Computed values

| Crystal | Symmetry | System | Method | Remark | Result |
|---|---|---|---|---|---|
| As<sub>5</sub>Ga<sub>3</sub>In<sub>3</sub>Sb | Pmm2, No. 25 | - | r²SCAN | - | lattice constant a 4.212 Å; lattice constant b 12.62 Å; lattice constant c 5.986 Å |
| Sn2Ge3SSe4 | Cm | Sb substituting for Sn (next to 6 Se), 1 in 6 | GGA-PBEsol | - | lattice constant a 6.871 Å; lattice constant b 3.939 Å; lattice constant c 17.05 Å; mean distance from the doped site to its 6 nearest neighbours 2.931 Å; change in volume per atom -0.705 % |
| FeNa<sub>6</sub>S<sub>4</sub> | P6<sub>3</sub>mc, No. 186 | point defect Cu<sub>Fe</sub>, site fraction 1/4 | GGA-PBEsol | - | lattice constant a 8.842 Å; lattice constant c 6.834 Å; mean distance from the doped site to its 4 nearest neighbours 2.362 Å; change in volume per atom -0.128 % |
| AgO<sub>2</sub>Rb<sub>5</sub>Te | P4/mmm, No. 123 | - | r²SCAN | - | lattice constant a 5.657 Å; lattice constant c 9.601 Å |
| Nb<sub>8</sub>Ru | I4/mmm, No. 139 | - | r²SCAN | - | lattice constant a 9.794 Å; lattice constant c 3.266 Å; density 8.950 g/cm³; mean distance to the nearest neighbour 2.795 Å; shortest distance between two atoms 2.782 Å |
| O<sub>3</sub>W | P-42<sub>1</sub>m, No. 113 | point defect Au<sub>W</sub>, dopant: Au, 12.5% | r²SCAN | - | lattice constant a 7.587 Å; lattice constant c 3.849 Å; mean distance from the doped site to its 6 nearest neighbours 1.948 Å; change in volume per atom -0.692 % |
| Ge<sub>2</sub>PdY | C2/m, No. 12 | point defect Pt<sub>Pd</sub>, site fraction 1/8 | r²SCAN | doubtful: the cells may differ in a second way, such as a distortion that only some of them made, so their differences needn't come from the stated change | lattice constant a 16.91 Å; lattice constant b 8.729 Å; lattice constant c 4.322 Å; change in volume per atom -0.131 % |
| Ba3V2O8 | R-3m | Ca substituting for Ba (6-fold site), 16.7% Ca | HSE | - | lattice constant a 5.754 Å; lattice constant c 20.98 Å; mean distance from the doped site to its 6 nearest neighbours 2.558 Å; change in volume per atom -2.676 % |
| anti-ThCr2Si2-type BiLa<sub>2</sub>O<sub>2</sub> | - | point defect Na<sub>La</sub>, site fraction 1/10 | r²SCAN | - | lattice constant a 4.089 Å; lattice constant c 14.88 Å; mean distance from the doped site to its 4 nearest neighbours 2.365 Å; change in volume per atom 5.145 % |
| Ge<sub>11</sub>Sn | P31m, No. 157 | - | r²SCAN | - | lattice constant a 7.021 Å; lattice constant c 6.681 Å |
| Ag<sub>2</sub>Ca<sub>8</sub>Rh | C2/m, No. 12 | - | r²SCAN | - | lattice constant a 18.61 Å; lattice constant b 5.315 Å; lattice constant c 7.161 Å; density 3.142 g/cm³; mean distance to the nearest neighbour 3.023 Å; β of the conventional cell 107.5 ° |
| BaCoGa<sub>4</sub> | Pmma, No. 51 | - | r²SCAN | - | lattice constant a 7.745 Å; lattice constant b 3.999 Å; lattice constant c 7.777 Å |